Calculated properties

When the etch step (*Si)SiF3 + HF(g) → *SiH + SiF4(g) (HF breaking the last Si-Si back bond; once the site has reacted with 2 F2) on F-terminated Si(100)-(2×1), one F per dimer atom (1.18 nm² cell) is calculated with HSE06-D3(BJ)//r2SCAN+rVV10 (remark: not checked against measurements), the reactant adsorption energy before reaction (negative means binding) is -0.19 eV, the ΔE (separated reactants → separated products) is -1.43 eV, the energy of the adsorbed product state with respect to the separated reactants is -1.77 eV and the desorption energy of the product molecule is 0.34 eV.
When the band of the Si-O stretch of OH bonded to Si (mixed with the motion of the slab's own bonds; the 2nd highest in wavenumber of 3 such; one mode per cell) at the reacting site after the step O-H* + Si(nPr)(OMe)3 → O-Si(nPr)(OMe)2* + MeOH on OH-terminated α-cristobalite SiO2(101) with 4.9 single Si-OH groups per nm² (1.6 nm² cell) is calculated with rev-vdW-DF2 (remark: not checked against measurements; the product may have lower forms), the IR intensity per cell with the field normal to the surface is 52 km/mol.
When Ba (Im-3m) (r2SCAN structure) is calculated with r2SCAN + spin-orbit coupling (remark: the structure isn't fully relaxed), the product of bulk resistivity and electron mean free path, ρ₀λ, for constant mean free path is 25.8 ×10⁻¹⁶ Ω m².
When cobalt(II) iodide (No. 12) is calculated with optB88-vdW//rev-vdW-DF2 (remark: not checked against measurements; open d shells are described poorly without a U), the heat of formation at 298 K from solid cobalt and I2 gas at 1 bar, with harmonic phonons is -0.338 eV/atom.
We ran DFT (r2SCAN) on F bound to the Ti vacancy in titanium aluminide (No. 123) (F next to 4 Ti, one Al atom moved from its own site to a site of Ti) (remark: run without spin, though r2SCAN would give the crystal moments) and found that its ħω_min of the three F normal modes (frozen host) is 34 meV, its energy quantum of the second-highest of the three localised fluorine vibrations with the host held fixed is 38 meV and its vibrational quantum hν of F in a rigid host (stiffest of three modes) is 39 meV.
We ran rev-vdW-DF2 on r2SCAN+rVV10 geometries on single Cu atom on freestanding monolayer 1H-WS2 with one W and its six coordinating S atoms removed (remark: the same calculation in r2SCAN+rVV10 missed its lab check; the empty opening is metastable) and found that its E_bind at the most favourable binding site, free-atom reference, positive when bound is 4.91 eV and its ΔE_min (ref. adatom on pristine sheet) is -3.80 eV.
When an F atom (in F3Si; bonded to Si; one of 3 alike) of reacted SiF4 (split into F3Si (on Co) and F (on Si)) on adsorbate-free CoSi2(111) cut to expose an intact Si-Co-Si sandwich layer (coverage 0.91 per nm²) is calculated with r2SCAN ΔSCF on r2SCAN+rVV10 geometries (remark: its lab check passed, but had no case like this; other products may be lower), the F 1s binding energy (referenced to the Fermi level, calibrated to one measured line) is 685.07 eV.
When an O vacancy near the interface of SiO2 on 4H-SiC(11-20) (2.0 Å into the amorphous SiO2 from interface 1, at a site bonded to 2 Si) is calculated with DFT (r2SCAN) (remark: one site in one model; the same calculation in HSE06 missed its lab check), the effective correlation energy U for defect charge q = +1 is 0.10 eV.
When the reaction Sr(Me2amd)2* → Sr vacancy + Sr(Me2amd)2(g) (Me2amd = N,N'-dimethylacetamidinate) at a top Sr atom (originally bonded to 7 F) on SrF2(111) (1.29 nm² cell) is calculated with r2SCAN+rVV10 (remark: not checked against measurements), the desorption energy of the volatile etch product is 4.96 eV.
We ran r2SCAN on r2SCAN+rVV10 geometries on a C atom (in C3H9Si; bonded to 3 H and Si; C-Si 1.86 Å; one of 2 alike) of reacted SiMe3Cl (split into C3H9Si (on O) and Cl (on Hf)) on fluorinated monoclinic HfO2(001), with 7.6 bridging F per nm² (coverage 0.95 per nm²) (remark: one of several forms of this termination; the surface is metastable, as it has a lower form; other products may be lower) and found that its net Bader charge of the carbon atom in the ground state is -0.80 e, its q_Bader(C) with the core hole (hole charge included) is -1.42 e and its increase in the adsorbate's Bader electron population with the core hole (an overestimate of the charge transfer) is 0.12.
We ran rev-vdW-DF2//r2SCAN+rVV10 on the reaction La* + 3 Cl* + HI(g) → La vacancy + LaCl2I(g) + HCl(g) at a top La atom (originally bonded to 8 Cl) on LaCl3(10-10) facet (1.96 nm² cell) (remark: r2SCAN+rVV10 missed its lab check on which materials etch) and found that its overall reaction energy, normalized per atom removed is 4.57 eV.
We ran RPBE//rev-vdW-DF2 on SiI2OH* dissociation to SiI2* + OH* on Si-terminated MoSi2(112) (tetragonal phase) (remark: the saddle is mainly another motion than the bond's breaking) and found that its activation barrier relative to the adsorbed reactant is 0.21 eV.
When an O atom (bonded to C and Si, and to 2 Mo of the surface) of intact adsorbed Si(OEt)4 on Mo(110) (clean surface) (coverage 0.89 per nm²) is calculated with r2SCAN ΔSCF on r2SCAN+rVV10 geometries (remark: its lab check passed, but had no case like this; partly dissociated, with a bond stretched by over 18%), the O 1s binding energy (referenced to the Fermi level, calibrated to one measured line) is 532.01 eV.
When a single N-for-O substitution in amorphous-phase InGaZnO4 (at an O site originally bonded to In at 2.05 Å, In at 2.06 Å, In at 2.12 Å) is calculated with hybrid DFT (HSE06) (remark: a learned potential made the glass; not checked against measurements, and a related check on crystals missed; a single hole may be bound too weakly; one site in one model; includes a lasting rearrangement of the glass), the effective correlation energy U_eff is 0.57 eV.
We ran hybrid DFT (HSE06) on a germanium atom occupying a nitrogen lattice site (Ge(N)) in gallium nitride (in its lowest form at each charge) (remark: not checked against measurements) and found that its minimum eigenvalue of the elastic dipole tensor P(q = +1), electron chemical potential at the VBM (positive for a defect that expands the host) is 19.9 eV, its intermediate principal value of the elastic dipole tensor (positive = expansive) for charge state +1, Fermi level at the VBM is 19.9 eV and its P1 in the +1 charge state for EF = Ev (elastic dipole principal values ordered P1 ≥ P2 ≥ P3, positive for dilatation of the crystal) is 27.2 eV.
When the reaction IrF* → Ir* + F* on Ir(211) precovered with 7.3 CO per nm² (1.09 nm² cell) is calculated with r2SCAN+rVV10//rev-vdW-DF2 (remark: the same calculation in rev-vdW-DF2 missed its lab check on clean surfaces' barriers; the layer rearranges into a higher form than its reference, and a lower one may exist; the layer has a lower arrangement that the search missed), the activation barrier relative to the adsorbed reactant is 0.80 eV.
When a carbon atom occupying an aluminum lattice site (C(Al)) in aluminum nitride (charge +1, atom: N with 1 C at 1.59 Å and 3 Al at 2.00 Å, 1.6 Å from the defect) is calculated with DFT (r2SCAN), the net Bader charge on N in the ground state is -1.86 e and the shift in the QTAIM atomic charge of N from its value in the defect-free crystal is 0.54 e.
When double-layer ZrSe2 with a 180° interlayer rotation and atomic planes stacked AbC CbA from bottom to top (under a vertical pressure of 2 GPa, sites lettered from the bottom, anions in capitals) is calculated with rev-vdW-DF2 (remark: not checked against measurements; sensitive to the choice of valence shells), the energy (enthalpy) with respect to AbC AcB stacking is 140.92 meV per unit cell and the interlayer spacing d (between the facing atomic planes) is 3.312 Å.
When an isolated pair of neutral N and Re atoms (lowest electronic state found, spin-unrestricted) is calculated with scalar-relativistic ωB97M-V (remark: unlike r2SCAN's), the net unpaired electron count at an internuclear distance of 1.3 Å is 2, the net unpaired electron count at an internuclear distance of 1.4 Å is 2 and the net unpaired electron count at an internuclear distance of 1.5 Å is 2.
When the gas-phase dissociation Si(vinyl)F3 → Si(vinyl)F2 + F is calculated with ωB97M-V//ωB97X-D3(BJ) (remark: not checked against measurements), the ΔE_diss(0 K) is 7.04 eV.
We ran HISS on interstitial molecular O2 in amorphous indium zinc oxide (In:Zn = 1:1) (at a site beside a void where it rests at charge 0 as a triplet O2 molecule, with O bonded to Zn at 2.39 Å, and O bonded to Zn at 2.46 Å) (remark: a learned potential made the glass; not checked against measurements, and a related check on crystals missed; one site in one model) and found that its E_CBM - E(0/-1) is 1.13 eV.
We ran r2SCAN+rVV10 on the reaction H(g) + H* → H2(g) (abstraction by a radical) at a surface P atom on In0.5Ga0.5P(001)-(2×2), H-covered (one H on each dimer, 1.28 nm² cell) (remark: an electron probably moves on adsorption; one random arrangement of the alloy; the surface has already gained unpaired spins) and found that its ΔE_ZPE of adsorption, prior to reaction is 0.14 eV.
When gaseous SiH2(CF3) (name: dihydrido(trifluoromethyl)silicon) is calculated with CCSD(T)//ωB97X-D3(BJ) (remark: not checked against measurements), the VIE is 9.52 eV, the adiabatic IE with rearrangement upon ionization is 6.65 eV, the EA_vert is 1.59 eV and the VDE (anion) is 2.85 eV.
When the reaction [C6H6N]* + RuCpEt(CO)2 → [C6H6N]Ru(C5H5)Et(CO)* + CO (RuCpEt(CO)2 = dicarbonyl(cyclopentadienyl)(ethyl)ruthenium) at a full inhibitor layer of aniline (bound by aniline → C6H6N* + ½ H2; 1.9 per nm²) on bare Ru(0001) (1.57 nm² cell, gas at 10 Pa) is calculated with transition-state theory on rev-vdW-DF2//r2SCAN+rVV10 (remark: not checked against measurements; with estimated vibrations), the log10 of the site-normalised net rate (s⁻¹) at 150 °C, parallel reactions not considered is -14.7, the log10 of the site-normalised net rate (s⁻¹) at 250 °C, parallel reactions not considered is -10.6 and the log10 of the site-normalised net rate (s⁻¹) at 350 °C, parallel reactions not considered is -9.3.
We ran r2SCAN-D4//ωB97X-D3(BJ) on gaseous Mo(OH)2Br2 (remark: the singlet is spin-contaminated, so the true gap may be twice this) and found that its ΔE(triplet → singlet) is 41.9 kJ mol⁻¹.
We ran ωB97M-V//ωB97X-D3(BJ) on the gas-phase ligand exchange TaI5 + Al(CH3)2Cl → TaClI4 + Al(CH3)2I (remark: not checked against measurements) and found that its ΔH_rxn at 298 K is -6.2 kJ mol⁻¹, its reaction Gibbs free energy (T = 100 °C, p = 1 bar) is -10.2 kJ mol⁻¹, its reaction Gibbs free energy (T = 200 °C, p = 1 bar) is -11.6 kJ mol⁻¹, its reaction Gibbs free energy (T = 300 °C, p = 1 bar) is -13.0 kJ mol⁻¹ and its reaction Gibbs free energy (T = 400 °C, p = 1 bar) is -14.6 kJ mol⁻¹.
When an O atom (bonded to 1 In and 2 Ga; 1.70 Å from the defect) at interstitial H (charge -1; as a hydroxyl; nearest metals Ga at 2.5 Å, Ga at 2.5 Å, Ga at 2.5 Å, In at 2.5 Å and Ga at 3.1 Å) in amorphous In-Ga oxide (In:Ga = 1:1) is calculated with DFT (r2SCAN) (remark: such values missed their lab check; a learned potential made the glass; metals trap two of the electrons, and in HSE06 such forms are almost never as stable as charge +1; includes a lasting rearrangement of the glass; the sign means little, as η is near 1), the ¹⁷O C_Q is 3.70 MHz and the quadrupolar asymmetry parameter ηQ is 1.
When D019 YAl3 (No. 194) is calculated with DFT (PBEsol) (remark: not checked against measurements), the (ħω_p,a)² is 13.3 eV² and the square of the intraband plasma energy along the c axis is 29.7 eV².
We ran DFT (r2SCAN) on an excess Na atom in non-crystalline CaMgSi2O6 (charge 0, mean over cells) (remark: not checked against measurements; a learned potential made the glass; charge or spin leaves the guest in some cells) and found that its migration barrier over 10 Å from the lowest-energy site is 2.17 eV.
We ran rev-vdW-DF2//r2SCAN+rVV10 on the reaction Sc* + 3 F* + CH4(g) → Sc vacancy + ScF2(CH3)(g) + HF(g) at a top Sc atom (originally bonded to 5 F) on ScF3(100) at its fivefold site (1.62 nm² cell) (remark: r2SCAN+rVV10 missed its lab check on which materials etch; the vacancy's form may be peculiar to r2SCAN+rVV10) and found that its overall reaction energy, normalized per atom removed is 7.66 eV.
When a surface O atom (bonded to H and 2 Al; donating an H bond to O; 2.5 Å below the adsorbate-free surface's top heavy atom) beside intact adsorbed thiophene on amorphous Al2O3 surface with OH at an areal density of 7.2 nm⁻² (coverage 0.90 per nm²) is calculated with r2SCAN on r2SCAN+rVV10 geometries (remark: one small patch, and a learned potential made the glass; the surface is metastable, as it has a lower form; a bond of the surface opens), the net Bader charge of the oxygen atom in the ground state is -1.57 e and the q_Bader(O) with the core hole (hole charge included) is -0.91 e.
When the gas-phase dissociative ionization e⁻ + Mo(NtBu)Br → MoBr⁺ + NtBu + 2 e⁻ is calculated with PBE0-D3(BJ)//ωB97X-D3(BJ) (remark: not checked against measurements), the thermodynamic energy threshold E_thr at 0 K is 12.52 eV.